First-principles data

Calculations on Mg on Al's site in Al2SiO5 (Pnnm) (site 4e at 0 0 0.24, in the growth that favours it most) with r2SCAN with HSE06 band edges (remark: further charges may be stable) yield an energy of defect formation with the Fermi level at the gap centre of -0.04 eV.
Calculations on the (012) surface of Sr6Nb2O11 (P1) (ending in O over NbO and, on the other side, ending in Sr2O2 over SrO) with r2SCAN meta-GGA yield a γ_avg of 0.98 J/m² and a mean tensile surface stress τ (in-plane average) of 0.6 N/m.
With HSE06 hybrid DFT, we obtain for a random mixed crystal of Sn₀.₆₁₉Ge₀.₃₈₁O₂ (P4₂/mnm) a calculated electronic band gap Eg with SOC included of 2.94 eV and a calculated band gap bowing parameter of 1.03 eV.
With r2SCAN with HSE06 band edges, we obtain for B on Si's site in LiAlSi2O6 (C2/c) (remark: further charges may be stable) a spectral width of the emission at T = 300 K (e⁻ capture, initial q = 0) of 0.93 eV.
Calculations on the (0001) surface of Bi2S3 (R-3m) (ending in S over Bi) with r2SCAN+rVV10 yield a γ_surf of 0.14 J/m².
With r2SCAN with HSE06 band edges, we obtain for a missing Si atom in Mg₂Si₂AsP₃ (C2) (remark: further charges may be stable) a ZPL of the conduction-band-to-defect transition (initial charge state +1) of 1.11 eV, a reorganization energy for electron capture by the q = +1 defect of 0.61 eV, an average phonon energy for electron capture in charge state +1 of 26 meV, a lower bound to the Huang-Rhys S factor for electron capture at a centre in charge state +1 of 23.2, a classical barrier for nonradiative electron capture in the +1 charge state of 0.10 eV and a luminescence peak if a centre of charge +1 captures an electron radiatively of 0.50 eV.
With PBE0, we obtain for a vacancy–N defect pair (v_La–N_O) in hexagonal La₂O₃ (remark: the host may rearrange around N_O(+3); N_O(+3) may not be converged; the host may rearrange around v_La(-1)) a pair binding energy (positive if bound) for N_O⁺³ + v_La⁻¹ ⇌ (N_O–v_La)⁺² of 4.60 eV.
Calculations on a N-for-Se substitution in pyrite-type MgSe₂ (at the chemical potential limit most favorable to the defect) with r2SCAN with HSE06 band edges (remark: further charges may be stable) yield an E_f(q = +1, EF = E_VBM) of 4.07 eV, an E_f(q = 0, EF = E_VBM) of 3.96 eV and an E_f(q = -1, EF = E_VBM) of 4.66 eV.
With HSE06 hybrid DFT, we obtain for Cs₂Fe(SO₄)₂·6H₂O (010) (P2₁/c) (outermost layer O, subsurface OH, from the bulk band edges) an electron affinity (EA) of 1.03 eV.
With r2SCAN+U, we obtain for double perovskite Ca₂CrTaO₆ (10-1) (outermost layer 2 O, subsurface O) a sphere-integrated magnetisation of the outermost chromium atoms of 2.23 Bohr magnetons.
Calculations on a Cr-for-Sn substitution in NaSn₂(PO₄)₃ (R-3c) with r2SCAN with HSE06 band edges yield an unpaired electron number in the q = +1 state of 1, an unpaired electron number in the q = 0 state of 2 and an unpaired electron number in the q = -1 state of 3.
Calculations on B hopping between interstitial positions in AlN (+3 charge state) with RPA+ on HSE06's orbitals (remark: this method missed its lab check) yield a migration barrier in the (0 0 1) plane of 1.17 eV.